Simulation summary

Q: What does hybrid DFT (HSE06) give for the (100) surface of PdCoSi (No. 129) (3.5 Å film)?
A: The theoretical energy band gap is 0.0 eV.

Task: estimate the HSE12s result for the (010) surface of HfZrW2C4 (C2/m) (4.7 Å film).
Answer: theoretical energy band gap 0.0 eV